compound & symmetry & functional & heat of formation [eV atom⁻¹] \\
\hline
N8 Si1 Ti7 & Fm3̄m & DFT-r2SCAN & -1.67 \\
Mg2ZnO3 & P-3m1 & r2SCAN+rVV10 & -2.55 \\
As1 Se2 & C2 & r2SCAN+rVV10 & -0.10 \\
GdScO2 & R-3m & DFT-r2SCAN & -3.07 \\
Cu9 Ni4 Sc11 & P4/mmm & r2SCAN+rVV10 & -0.32 \\
NiGaGe & F-43m & DFT-r2SCAN & -0.27 \\
Ni3Ge2O5(OH)4 & P31m & r2SCAN+U+rVV10 & -1.44 \\
Ru5Rh3 & Pmm2 & DFT-r2SCAN & 0.00 \\